{"compound": "α-quartz GeO2", "system": "germanium-site hafnium (Hf_{Ge}), charge +1, spin 1/2, about C1 symmetry, nucleus: Ge with 4 O at 1.71 to 1.85 Å, 1.85 Å from the atom with the most spin", "method": "HSE06", "remark": "the isotropic part lacks core polarization", "⁷³Ge Fermi contact hyperfine interaction [MHz]": 11.3, "⁷³Ge dipolar hyperfine constant T (A∥ = a_iso + 2T) [MHz]": 0.38}
{"compound": "diamond-cubic Ge", "space_group": "Fd-3m", "system": "C on Ge's site next to S on Ge's site, at the measured lattice, charge +1, spin 1/2, about C3v symmetry, nucleus: Ge with 4 Ge at 2.45 Å, 5.76 Å from the atom with the most spin, mean of 3 alike", "method": "PBEsol on HSE06 geometries", "remark": "the isotropic part lacks core polarization", "⁷³Ge Fermi contact hyperfine interaction [MHz]": -3.78, "⁷³Ge dipolar hyperfine constant T (A∥ = a_iso + 2T) [MHz]": -0.73}
{"compound": "zinc-blende Si0.5Ge0.5", "system": "manganese interstitial defect (Mn_{i}), an ordered alloy, charge +1, spin 2, about C3v symmetry, nucleus: Ge with 4 Si at 2.40 Å, 4.8 Å from the atom with the most spin", "method": "r²SCAN on HSE06 geometries", "remark": "the isotropic part lacks core polarization", "⁷³Ge Fermi contact hyperfine interaction [MHz]": 2.72, "⁷³Ge dipolar hyperfine constant T (A∥ = a_iso + 2T) [MHz]": -0.04}
{"compound": "monoclinic ZrO2", "space_group": "P21/c", "system": "Ge on Zr's site next to Y on Zr's site, charge 0, spin 1/2, about C1 symmetry, nucleus: Ge with 6 O at 1.86 to 2.02 Å, part of the defect, 2.87 Å from the atom with the most spin", "method": "HSE06", "remark": "a lower, rearranged state exists; the isotropic part lacks core polarization", "⁷³Ge Fermi contact hyperfine interaction [MHz]": 5.20, "⁷³Ge dipolar hyperfine constant T (A∥ = a_iso + 2T) [MHz]": 0.20}
{"compound": "Al1 N1", "system": "germanium–magnesium defect pair (Ge_{Al}–Mg_{Al}), charge +1, spin 1/2, about Cs symmetry, nucleus: Ge with 4 N at 1.85 to 1.88 Å, part of the defect, 4.95 Å from the atom with the most spin", "method": "HSE06", "remark": "the isotropic part lacks core polarization", "⁷³Ge Fermi contact hyperfine interaction [MHz]": 0.38, "⁷³Ge dipolar hyperfine constant T (A∥ = a_iso + 2T) [MHz]": -0.12}